RuFe (Pm-3m) by SCAN => electronic DOS in a window of about ±0.2 eV centered on the Fermi energy 1.329 states/eV per atom, ⟨v_F⟩ 3.239 10⁵ m/s, spin polarization around the Fermi energy 27.73 %, maximum site-projected spin moment 3.066 μ_B
Fe2Co3Ni3 (Pmmm, No. 47), +1.5% isotropic strain within the (001) plane by PBE => electronic DOS in a window of about ±0.2 eV centered on the Fermi energy 0.826 states/eV per atom, spin polarization around the Fermi energy -61.71 %, maximum site-projected spin moment 2.753 μ_B, strain-induced change in total energy 3.855 meV atom⁻¹, average in-plane stress (tensile positive) 3.640 GPa